Simulation summary

| formula | system | functional | remark | energy of the transition state relative to the neutral passivated site alone and a hole at the valence edge of 4H-SiC [eV] |
|---|---|---|---|---|
| •C≡Si_3 centre near the polar-face 4H-SiC/SiO2 interface | 0.8 Å into the 4H-SiC from interface 2, the C face, (000-1), of 4H-SiC against SiO2, total charge +1, reaction: C-H → bare C + H in a nearby bond | HISS | one path at one site in one model; the same calculation in HSE06 missed its lab check | 3.01 |